Simulation summary

CH4 on Al-terminated RuAl(100) with a preadsorbed CH3 density of 5.6 × 10¹⁴ cm⁻², 1.07 nm² cell; rev-vdW-DF2 (remark: this method missed its lab check on clean surfaces); adsorption energy (negative if bound) -0.15 eV; change in adsorption energy from the clean surface (positive if weaker) -0.04 eV
aqueous-phase oxidation of Si(OH)F2-H at the Si-H bond by the HO2⁻ anion, 3 further explicit waters, etchant at 1 mol/L, multistep oxidation; ωB97M-V/SMD//B3LYP-D4 (remark: this method missed its lab check); Gibbs energy of the reactant complex relative to the separated reactants (25 °C) -28.2 kJ/mol; Gibbs energy of the intermediate relative to the separated reactants (adduct, 25 °C) -44.3 kJ/mol; Gibbs energy of the product complex relative to the separated reactants (25 °C) -496.5 kJ/mol
Cl-covered Ru(0001) (1.0 Cl atoms per nm² on the terrace), etch step *RuO + *Cl → RuOCl(g) (the Ru is an adatom, and takes Cl from the terrace), 1.01 nm² cell; r²SCAN+rVV10 (remark: not checked against measurements; a structure isn't fully relaxed; the open-shell product is less sure); reaction energy (to the separated products) 5.58 eV; desorption energy of the gaseous product 5.57 eV; desorption energy of the gaseous product (from its lowest adsorbed form found) 5.65 eV
SiFCH₃* → SiCH₃* + F* on Ir(111); RPBE//rev-vdW-DF2 (remark: not checked against measurements); reaction energy (each species adsorbed separately) 1.05 eV
rutile TiO2, copper replacing titanium (CuTi), charge -2, spin 1/2, about C2h symmetry; r²SCAN on HSE06 geometries; net spin on all the Cu atoms 0.69 electrons; net spin on all the O atoms 0.33 electrons; net spin on all the Ti atoms -0.01 electrons
bare TiN(100) versus amorphous SiO2 with 4.1 OH per nm², initial uptake of MoO2Br2 after the inhibitor (dimethylamino)trimethylsilane (100 Pa; a layer with a one-molecule gap in each cell wherever it stays), precursor at 10 Pa; transition-state theory on rev-vdW-DF2//r²SCAN+rVV10 (no better than guessing on published processes) (remark: this method missed its lab check on sticking probabilities; first steps on ideal surfaces, not a film's selectivity; one patch of a glass that a learned potential made; the slab has a lower form; this approach missed its lab check on selectivity); log10 of the uptake rate on TiN(100) over that on SiO2 (250 °C) 8.0
CF on clean NiAl(110), coverage 1.08 per nm², intact; r²SCAN+rVV10 (remark: this method missed its lab check; at best metastable, as a reacted form is lower in r2SCAN+rVV10); adsorption energy (negative if bound) -4.21 eV
isolated system of one neutral ruthenium atom and one neutral cesium atom, lowest electronic state found, the interaction energy over the bare nuclei's repulsion; scalar-relativistic r²SCAN (remark: not checked against measurements); screening function (0.8 Å apart) 0.0153; screening function (0.9 Å apart) 0.0109; screening function (1 Å apart) 0.00781; screening function (1.1 Å apart) 0.00549; screening function (1.2 Å apart) 0.00385; screening function (1.3 Å apart) 0.00269
Al(C2H5)I2 on Al-terminated θ-CuAl2(001); detailed balance with unit sticking on optB88-vdW//rev-vdW-DF2 (remark: the same calculation in rev-vdW-DF2 missed its lab check on binding energies); log10 of the desorption rate constant in s⁻¹ (200 °C) -3.9; log10 of the desorption rate constant in s⁻¹ (300 °C) -0.2; log10 of the desorption rate constant in s⁻¹ (400 °C) 2.4
polar orthorhombic (Pca21) HfO2 with Ca on 3.12% of the cation sites and compensating vacancies on 1.56% of the O sites, (001) film at +1% biaxial strain, one quasi-random Hf31CaO63 cell, uniform polarization reversal through the tetragonal structure; r²SCAN+rVV10 (remark: the tetragonal structure is no minimum here, so the path may pass by others); volume per cation site (at the transition state) 33.78 Å³; calculated band gap (at the transition state) 4.52 eV
gallium grain boundary diffusion in fcc aluminum at the Σ9 (221)[1-10] symmetric tilt GB; DFT-PBEsol (remark: the same calculation in r2SCAN missed its lab check); activation energy including any defect formation (along [1-10]) 0.77 eV; activation energy including any defect formation (along [11-4]) 0.77 eV; activation energy in the easiest direction minus the bulk's -0.55 eV; activation energy in the easiest direction minus the bulk's, plus the segregation energy -0.71 eV
amorphous SiO2 functionalized with Si-CH3 at 4.1 groups per nm², etch step (*O)2Si(CH3)2 + H2O(g) → (*O)Si(CH3)2(OH) + *OH (H2O breaking the Si-O back bond), at the Si that starts bonded to O at 1.64, O at 1.65, C at 1.84 and C at 1.85 Å, whose 1.64 Å bond breaks, 1.45 nm² cell; r²SCAN+rVV10 (remark: one patch of a glass that a learned potential made; one site of one small amorphous model; charges from the smooth valence density); total Bader charge of the atoms that came from the gas (at the transition state) -0.04 e
second transition state in the aqueous cleavage of the Si-N bond of Si(NHSiH3)3-NH2 (a cluster model of silicon nitride) by F⁻ with NH4⁺, 3 further explicit waters, etchant at 1 mol/L, its parts already together, associative path; at this point: Si-N breaks; ωB97M-V/SMD//B3LYP-D4; Si-N Wiberg bond order (bond to the leaving group) 0.11; intrinsic atomic orbital charge on the central Si 1.81 e; intrinsic atomic orbital charge on the leaving N -0.84 e
surface decomposition of SiHI3* to SiHI2* + I* on the Si termination of NbSi2(10-12); harmonic transition-state theory on optB88-vdW//rev-vdW-DF2 (remark: the same calculation in rev-vdW-DF2 missed its lab check on barriers; the barrier may be too low, as DFT didn't follow the whole path); log10 of the backward rate constant in s⁻¹ (300 °C, per site at unit coverages) 6.1; log10 of the reaction probability per collision from the gas (300 °C) 0.0
H at an interstitial site in amorphous In-Ga-Zn oxide (In:Ga:Zn = 5:1:3 at. ratio); r²SCAN + transition-state theory (remark: a learned potential made the glass; the activation energy is too high, to judge by measurements); standard deviation over samples of the activation energy of the defect's diffusivity (charge +1, 100 to 400 °C) 0.24 eV
near-interface oxygen vacancy in a-HfO2/a-InGa3Zn2O8, 2.0 Å into the amorphous HfO2 from interface 1, at a site bonded to 3 Hf + 1 Zn; TASK (remark: one site in one model; one charge is only metastable; includes a wider rearrangement of the stack; a charge may be bound only by the small cell; a lower structure may be missing; the same calculation in HSE06 missed its lab check); transition level above valence band of amorphous InGa3Zn2O8 (+2/+1) 4.75 eV